DFT results

La2Sr2S3OCl2 [Pm]
functional: DFT-PBEsol
remark: doubtful
harmonic mean of the directional hole effective masses: 2.326 m_e

LiAlSnPbO6 [R3]
functional: DFT-PBEsol
remark: doubtful
harmonic mean of the directional hole effective masses: 2.061 m_e

ordered Ga0.5Al0.5Sb [I-42d]
functional: DFT-r2SCAN
harmonic mean of the directional hole effective masses: 0.137 m_e
VRH shear modulus G: 33.56 GPa
Young's modulus (Voigt–Reuss–Hill average): 83.71 GPa
energy relative to the P-4m2 phase: -3.15 meV atom⁻¹
νH: 0.247

Al2SSe2 [C2/m]
functional: r2SCAN+D4
harmonic mean of the directional hole effective masses: 1.020 m_e

Cs2TeCl2Br4 [I4/mmm]
functional: DFT-PBEsol
harmonic mean of the directional hole effective masses: 1.300 m_e
VRH shear modulus G: 6.20 GPa
Young's modulus (Voigt–Reuss–Hill average): 15.67 GPa
νH: 0.263
polycrystalline longitudinal sound velocity: 2.143 km/s

MgCdGe2P4 [I-4]
functional: GLLB-SC
harmonic mean of the directional hole effective masses: 0.324 m_e

KSbS2 [P-3m1]
functional: DFT-PBEsol
harmonic mean of the directional hole effective masses: 0.920 m_e
VRH shear modulus G: 23.18 GPa
Young's modulus (Voigt–Reuss–Hill average): 58.96 GPa
elastic stiffness constant C11: 76.43 GPa
elastic stiffness constant C12: 30.25 GPa

HfZrN2O [I4mm]
functional: SCAN+rVV10
remark: doubtful
harmonic mean of the directional hole effective masses: 0.591 m_e

LiCuGa2Se2S2 [C2]
functional: DFT-PBEsol
harmonic mean of the directional hole effective masses: 0.410 m_e
VRH shear modulus G: 26.28 GPa
Young's modulus (Voigt–Reuss–Hill average): 68.67 GPa
highest Gamma-point phonon wavenumber of the calculated cell: 410.9 1/cm
ΔH_mix relative to LiCuGa2Se4 (I-4) and LiCuGa2S4 (I-4): 4.490 meV atom⁻¹
νH: 0.306

GaAl6N3P4 [R3m]
functional: DFT-HSE06
remark: doubtful: the gap is so narrow that the bands may be inverted
harmonic mean of the directional hole effective masses: 0.410 m_e

In3GaTe2S2 [Cm]
functional: HSE06+D3(BJ)
harmonic mean of the directional hole effective masses: 0.342 m_e
VRH shear modulus G: 15.25 GPa
Young's modulus (Voigt–Reuss–Hill average): 38.93 GPa
highest Gamma-point phonon wavenumber of the calculated cell: 307.6 1/cm
νH: 0.276

InSbCl6 [P312]
functional: vdW-DF-cx
harmonic mean of the directional hole effective masses: 1.735 m_e
VRH shear modulus G: 5.02 GPa
Young's modulus (Voigt–Reuss–Hill average): 13.04 GPa
elastic stiffness constant C11: 27.94 GPa
elastic stiffness constant C12: 14.19 GPa

RbKAuP [P21/m]
functional: PBEsol+D3(BJ)
harmonic mean of the directional hole effective masses: 1.326 m_e

CsGaCdBr6 [P312]
functional: mBEEF
remark: doubtful
harmonic mean of the directional hole effective masses: 2.920 m_e

CsRbP2F8 [C2]
functional: DFT (LDA)
remark: doubtful
harmonic mean of the directional hole effective masses: 5.213 m_e

Na6OTe2 [Fm-3m]
functional: DFT-r2SCAN
harmonic mean of the directional hole effective masses: 1.570 m_e

Mg3HgSSe3 [Amm2]
functional: LAK
harmonic mean of the directional hole effective masses: 0.487 m_e

CaMgSn2O6 [R3]
functional: DFT (LDA)
remark: doubtful
harmonic mean of the directional hole effective masses: 3.076 m_e

CaCdPH [R-3m]
functional: rev-vdW-DF2
harmonic mean of the directional hole effective masses: 0.288 m_e
VRH shear modulus G: 34.91 GPa
Young's modulus (Voigt–Reuss–Hill average): 85.24 GPa
elastic stiffness constant C11: 106.0 GPa
elastic stiffness constant C12: 36.09 GPa

Li2Sr2PAs [P-6m2]
functional: DFT-r2SCAN
harmonic mean of the directional hole effective masses: 0.338 m_e

RbBiIn2I6 [R3]
functional: DFT-r2SCAN
harmonic mean of the directional hole effective masses: 0.782 m_e
elastic stiffness constant C11: 10.76 GPa
elastic stiffness constant C12: 10.10 GPa
elastic stiffness constant C13: 10.00 GPa
elastic stiffness constant C33: 13.35 GPa

Hg3CdS2Se2 [Cmm2]
functional: TASK
harmonic mean of the directional hole effective masses: 0.139 m_e

Ba2MgB2S6 [C2/m]
functional: r2SCAN+D3(BJ)
harmonic mean of the directional hole effective masses: 0.751 m_e

RbK2LuBr6 [R3]
functional: DFT-PBEsol
remark: doubtful
harmonic mean of the directional hole effective masses: 7.126 m_e